Computed values

## Co5Ga6 in Immm, (001) surface, 6.0 Å film
DFT (r2SCAN) results
surface energy: 1.59 J/m^2

## tetragonal MoIr(110) surface in P4/mmm, 9.7 Å thin film
r2SCAN+SOC results
surface energy: 3.38 J/m^2

## hexagonal FePt5(10-10) surface in P-62m, 8.2 Å thin film
SevenNet-0 (machine-learned potential) results
surface energy: 1.65 J/m^2

## tetragonal Li2Cu2TiS4(001) surface in I-42m, 5.6 Å thin film
MACE-MPA-0 (machine-learned potential) results
surface energy: 0.38 J/m^2

## tetragonal Au5Ag4Al(110) surface in P4/mmm, 8.3 Å thin film
hybrid DFT (HSE06) results
remark: doubtful: it includes the strain energy of another functional's geometry
surface energy: 0.88 J/m^2

## tetragonal IrCuZnGa(100) surface in I-4m2, 7.6 Å thin film
DFT (PBEsol) results
surface energy: 1.69 J/m^2

## orthorhombic FrGaP(100) surface in Immm, 7.7 Å thin film
hybrid DFT (HSE06) results
remark: doubtful: it includes the strain energy of another functional's geometry
surface energy: 0.65 J/m^2

## tetragonal MgZr2In(100) surface in I4/mmm, 4.4 Å thin film
PET-OMat-S (machine-learned potential) results
surface energy: 1.25 J/m^2